Task: estimate the HSE12s result for a Re-on-Si substitution (site 2 of 2) in Fe2P-type Pd2Si (doped with 5.56% rhenium).
Answer: near-Fermi-level density of states (DOS, window half-width ≈ 0.4 eV) 0.194 states/eV per atom

Q: What does r2SCAN give for N substituting for O in MgLa2NbO6 [R-3] (1 in 18)?
A: The substitution energy is 2.07 eV.